Calculated properties

| Formula | Space group | Method | Result |
|---|---|---|---|
| GaInSSe | R3m | PET-OMat-S (machine-learned potential) | polycrystalline shear modulus in the Voigt-Reuss-Hill approximation 7.75 GPa; Hill Young's modulus EH 20.90 GPa; C11 64.22 GPa; C12 38.47 GPa; C13 10.64 GPa; C33 17.79 GPa |
| Ti3Ta6Mo2W | Immm, no. 71 | EAM (force field) | polycrystalline shear modulus in the Voigt-Reuss-Hill approximation 72.47 GPa; Hill Young's modulus EH 191.8 GPa; ω_max(Γ) of the simulation cell 257.9 cm^-1; ΔH_mix relative to TiTa2Mo (Immm) and TiTa2W (Immm) -0.558 meV/atom; Poisson's ratio (Hill) 0.324; polycrystalline longitudinal sound velocity 4.639 km/s |
| Ti3NiRh2 | P4/mmm, no. 123 | PET-OMat-S (machine-learned potential) | polycrystalline shear modulus in the Voigt-Reuss-Hill approximation 44.18 GPa; Hill Young's modulus EH 122.2 GPa; C11 234.9 GPa; C12 132.7 GPa; C13 156.2 GPa; C33 209.2 GPa |
| Pb2SeS | P4/mmm | DFT-PBEsol | polycrystalline shear modulus in the Voigt-Reuss-Hill approximation 30.64 GPa; Hill Young's modulus EH 77.84 GPa; ω_max(Γ) of the simulation cell 104.5 cm^-1; ΔH_mix relative to PbSe (Fm-3m) and PbS (Fm-3m) 13.16 meV/atom; Poisson's ratio (Hill) 0.270; polycrystalline longitudinal sound velocity 3.481 km/s |
| NiZnGa | Amm2, no. 38 | PET-OMat-S (machine-learned potential) | polycrystalline shear modulus in the Voigt-Reuss-Hill approximation 49.70 GPa; Hill Young's modulus EH 128.1 GPa; Poisson's ratio (Hill) 0.289; polycrystalline longitudinal sound velocity 4.882 km/s; transverse wave speed cT in a polycrystalline solid 2.660 km/s; Debye temperature (elastic) 356.1 K |
| LaHfSbO6 | P312, no. 149 | SevenNet-0+D3(BJ) (machine-learned potential) | polycrystalline shear modulus in the Voigt-Reuss-Hill approximation 52.67 GPa; Hill Young's modulus EH 139.4 GPa; C11 241.9 GPa; C12 124.1 GPa; C13 92.41 GPa; C33 142.6 GPa |
| MgYAu4 | F-43m, no. 216 | PET-OMat-S (machine-learned potential) | polycrystalline shear modulus in the Voigt-Reuss-Hill approximation 25.36 GPa; Hill Young's modulus EH 70.18 GPa; C11 123.6 GPa; C12 88.87 GPa; C44 32.67 GPa; Poisson's ratio (Hill) 0.384 |
| PbGe12Si3 | P3m1 | PET-OMAD-S (machine-learned potential) | polycrystalline shear modulus in the Voigt-Reuss-Hill approximation 34.87 GPa; Hill Young's modulus EH 88.41 GPa; C11 112.2 GPa; C12 40.99 GPa; C13 34.20 GPa; C33 128.1 GPa |